Crystal & Space group & System & Functional & Density of states within about 0.4 eV of the Fermi energy [states/eV per atom] \\
\hline
B19 TiPd & - & Hf$_\text{Ti}$, on 1 of 16 sublattice sites & DFT-PBEsol & 1.147 \\
trigonal Hf$_{2}$Zr$_{2}$TaSe$_{10}$ & #164 & - & r2SCAN+SOC & 0.213 \\
hexagonal Ca$_{6}$CuPdGa$_{6}$Sn$_{4}$ & #189 & - & DFT (LDA) & 0.344 \\
rhombohedral Ca$_{3}$TaNb$_{3}$N$_{8}$ & #166 & P$_\text{N}$ (3-fold site), 6.25% P substitution & HISS & 0.194 \\